First-principles data

Task: estimate the DFT (PBEsol) result for orthorhombic As3P3PbSn2Zn3 [Pmm2] (remark: doubtful: it includes the strain energy of another functional's geometry).
Answer: enthalpy of mixing ΔH_mix from the P-4m2 end members Zn3PbSn2P6 and Zn3PbSn2As6 6.069 meV per atom